{"formula": "CrFeSe2F2", "sg": "Pm", "xc": "rev-vdW-DF2", "atomic volume [Å3/atom]": 16.6}
{"formula": "TaNbC2", "sg": "P-3m1", "case": "at 4 GPa", "xc": "MACE-MPA-0 (machine-learned potential)", "atomic volume [Å3/atom]": 13.0}
{"formula": "alpha-triphosphorus pentanitride", "sg": "C2/c", "xc": "hybrid DFT (HSE06)", "calculated lowest direct bandgap [eV]": 5.377}
{"formula": "TaNb2W4Cr", "sg": "R-3m", "xc": "DFT (r2SCAN)", "calculated Eg [eV]": 0.00}
{"formula": "Sr3HfTiO7", "sg": "I4mm", "case": "under biaxial strain of +2.25% in the (110) plane", "xc": "DFT (r2SCAN)", "calculated Eg [eV]": 2.23}
{"formula": "Mo7Ru", "sg": "Im-3m", "xc": "hybrid DFT (HSE06)", "formation enthalpy [eV per atom]": 0.09}
{"formula": "In2Si", "sg": "Fm-3m", "xc": "WC", "atomic volume [Å3/atom]": 24.5}
{"formula": "RuRhCo6", "sg": "Pmm2", "case": "under biaxial strain of -2% in the (001) plane", "xc": "DFT (PBEsol)", "net magnetization [Bohr magnetons per atom]": 1.06}
{"formula": "mercury(II) cyanamide", "sg": "P21/c", "xc": "rev-vdW-DF2", "hole effective mass (harmonic mean over directions) [m₀]": 1.079}
{"formula": "selenium", "sg": "Cmme", "case": "under 3 GPa", "xc": "HSE06+D3(BJ)", "calculated Eg [eV]": 0.50, "observed": "Se (grey selenium) at ambient pressure: band gap = 1.8 eV (300 K)"}
{"formula": "CuAu6In2", "sg": "C2/m", "xc": "SevenNet-l3i5 (machine-learned potential)", "formation enthalpy [eV per atom]": -0.11}
{"formula": "BaFeCoP2", "sg": "F222", "xc": "DFT (r2SCAN)", "formation enthalpy [eV per atom]": -0.82}
{"formula": "BaIn4As2", "sg": "C2/m", "xc": "DFT (r2SCAN)", "atomic volume [Å3/atom]": 28.6}
{"formula": "Zr4Ga2S", "sg": "C2/m", "xc": "DFT (PBEsol)", "density of electronic states g(E) within roughly 0.2 eV on either side of the Fermi level [states/eV per atom]": 0.727}
{"formula": "ScICl", "sg": "P1", "case": "under biaxial strain of -0.75% in the (001) plane", "xc": "rev-vdW-DF2", "elastic strain energy [meV atom⁻¹]": 0.859, "avg. in-plane stress (+ = tension) [GPa]": -0.539}
{"formula": "La4SnAsTe2", "sg": "P2/m", "xc": "DFT (r2SCAN)", "density of electronic states g(E) within roughly 0.2 eV on either side of the Fermi level [states/eV per atom]": 0.335}
{"formula": "La2Cu2S5", "sg": "P42/m", "xc": "DFT (PBEsol)", "atomic volume [Å3/atom]": 21.3}
{"formula": "Rb2MnFeC6N6", "sg": "Fm-3m", "xc": "DFT (PBEsol)", "atomic volume [Å3/atom]": 15.1}
{"formula": "MgZnSSe", "sg": "P63mc", "xc": "hybrid DFT (HSE06)", "unit cell dimension a [angstrom]": 4.028, "c lattice constant [angstrom]": 13.04, "mass per unit volume [g/cc]": 3.637, "mean nearest-neighbor separation [angstrom]": 2.404}
{"formula": "Ba4PtPd", "sg": "C2/m", "xc": "DFT (r2SCAN)", "formation enthalpy [eV per atom]": -0.59}
{"formula": "Fe5B2Pb", "sg": "I4/mcm", "xc": "DFT (PBEsol)", "density of electronic states g(E) within roughly 0.4 eV on either side of the Fermi level [states/eV per atom]": 0.891, "spin polarization P close to the Fermi level [%]": -41.88, "highest spin magnetic moment among all atomic sites [μB]": 1.891}
{"formula": "Ge10Sn3SiC2", "sg": "Cm", "case": "+3.6% strain applied along the [010] axis", "xc": "SevenNet-l3i5 (machine-learned potential)", "elastic strain energy [meV atom⁻¹]": 4.281, "uniaxial stress (tension positive) [GPa]": 1.709}
{"formula": "Hf4Se7Te", "sg": "P3m1", "case": "-3% biaxial strain in the (0001) plane", "xc": "HSE06+D3(BJ)", "density of electronic states g(E) within roughly 0.4 eV on either side of the Fermi level [states/eV per atom]": 0.129}
{"formula": "ZnAl2O4 spinel", "sg": "Fd-3m", "case": "+4.5% shear strain between [001] and [110]", "xc": "GLLB-SC", "conduction-band effective mass [m₀]": 0.40}